1. rhombohedral Cu2MoBr6 (R-3): rVV10 theoretical band gap 0.00 eV
2. tetragonal InGaAs2 (P-4m2): HSE06 theoretical band gap 0.64 eV; vs experiment: Ga0.5In0.5As (alloy, F-43m): band gap = 0.72 eV (polycrystal, 300 K, direct, n = 5e16 to 2.5e18 cm-3, photoconductivity)